DFT results

bare Ru(0001), reaction RuO4 → RuO3* + O* at a full inhibitor layer of trimethylamine (bound by NMe3 → C3H8N* + ½ H2; 3.2 per nm²), 1.57 nm² cell; r2SCAN+rVV10 (remark: not checked against measurements); ΔE<sub>r</sub> for forming the adsorbed products from the non-interacting reactants -4.92 eV
the reaction CH3C(CH)OH* → CH3C(CH)O* + H* on Cu(111); optB88-vdW//rev-vdW-DF2 (remark: not checked against measurements); reaction energy with each species adsorbed separately -0.12 eV
bare molybdenum(110), reaction Mo(PhEt)2 → C16H19Mo* + H* (by C-H scission; Mo(PhEt)2 = bis(ethylbenzene)molybdenum) at a full inhibitor layer of ethanol (bound by EtOH → C2H5O* + ½ H2; 5.9 per nm²), less one molecule per cell,, lateral cell area: 1.54 nm²; r2SCAN+rVV10 (remark: not checked against measurements; the inhibitors move aside, over an unknown barrier; the reference layer relaxed to a lower form); ΔE<sub>r</sub> for forming the adsorbed products from the non-interacting reactants -0.95 eV
the reaction BBB* → B2* + B* on Al-terminated RuAl(100); r2SCAN+rVV10//rev-vdW-DF2 (remark: not checked against measurements); reaction energy with each species adsorbed separately 2.01 eV
scission of IrH(PF<sub>3</sub>)<sub>3</sub>* into Ir(PF<sub>3</sub>)<sub>3</sub>* and H* on the (011) face of IrSi terminated by Si (axes b < a < c); r2SCAN+rVV10//rev-vdW-DF2 (remark: this method puts whole depositions too far uphill); reaction energy with each species adsorbed separately -0.59 eV
a-SiOCN containing 11 at.% H (Si<sub>40</sub>O<sub>40</sub>N<sub>18</sub>C<sub>10</sub>H<sub>14</sub> cell), reaction Si-N + HCl → Si-Cl + H-N of one molecule with one Si-N bond, on average for 3 bonds taken as representative; r2SCAN+rVV10 (remark: this method missed its lab check on reaction energies; the glass is a bond-switching model; many such bonds gave no path; at some sites the attacked bond doesn't fully break); overall reaction energy from the free gas molecule and guest-free glass to the product (negative if downhill) 0.93 eV
the reaction Co(cyclo[CCHCHCHCH])* → Co* + cyclo[CCHCHCHCH]* on Co/Si-terminated CoSi(100) precovered with 15.4 Si per nm², 1.17 nm² cell; RPBE//rev-vdW-DF2 (remark: this method puts whole depositions too far uphill; the surface itself rearranges; the layer rearranges into a higher form than its reference, and a lower one may exist); reaction energy with each species adsorbed separately -0.09 eV
SiH<sub>2</sub>Cl<sub>2</sub>* → SiHCl<sub>2</sub>* + H* on Si-terminated C54-TiSi<sub>2</sub>(111) with 8.8 Br/nm² preadsorbed, simulation cell of 1.36 nm² in the surface plane; rev-vdW-DF2 (remark: not checked against measurements; the surface itself rearranges; the layer rearranges into a lower form than its reference; the layer rearranges into a higher form than its reference, and a lower one may exist; an adsorbed state may be short-lived; the layer has a lower arrangement that the search missed; the search may have missed a lower arrangement of the layer; may include a further rebuilding of the surface; the layer is metastable); reaction energy with each species adsorbed separately 0.34 eV
methylated amorphous SiO2 (a model of SiOCH), with 2.8 Si-CH3 and 1.4 OH per nm², reaction O-H* + B2H6 → O-BH2* + BH3* + H2 (with further changes of bonds), 1.45 nm² cell; optB88-vdW//r2SCAN+rVV10 (remark: not checked against measurements; one patch of a glass that a learned potential made; the slab may have a lower form); ΔE, separated reactants → separated products, annealed surface -0.13 eV
the reaction CHOH* → CH* + OH* on Rh(211); r2SCAN+rVV10//rev-vdW-DF2 (remark: not checked against measurements; the slab's lower magnetic state isn't used); reaction energy with each species adsorbed separately -1.01 eV
Ti(NH)Br<sub>2</sub>* dissociation into TiBr<sub>2</sub>* and NH* on the N/Ti-terminated TiN(100) surface; RPBE//rev-vdW-DF2 (remark: this method puts whole depositions too far uphill); reaction energy with each species adsorbed separately 1.82 eV
a-Al<sub>2</sub>O<sub>3</sub> slab with 7.2 surface OH per nm², reaction BuNH2* → BuNH2 at a full inhibitor layer of butylamine (bound by BuNH2 + OH* → C4H10N* + H2O; 3.6 per nm²), lateral cell area: 1.11 nm²; ωB97M-V//r2SCAN+rVV10 (remark: r2SCAN+rVV10 missed its lab check on layers' densities and losses; one patch of a glass that a learned potential made; other bonds change too; the slab has a lower form); energy change of reaction, with the gaseous product released from the surface 1.15 eV